DFT results

## cubic K$_{2}$BiNbO$_{6}$ (No. 225)
DFT (PBE) results
electron effective mass: 0.25 m₀

## rhombohedral ordered Cs$_{0.5}$Li$_{0.5}$Ta$_{0.5}$Nb$_{0.5}$O$_{3}$ (No. 160)
DFT-LDA results
electron effective mass: 0.84 m₀